Compound; Case; Theory; Remark; Energy of adsorption, negative when adsorption is favorable [eV]; Energy of adsorption from half an isolated H2 molecule [eV]
atomic H adsorbed on α-cristobalite SiO2(101) with 4.9 single silanols per nm²; at an adsorbate coverage of 0.61 per square nanometre; r2SCAN+rVV10; this method missed its lab check; -0.08; 2.25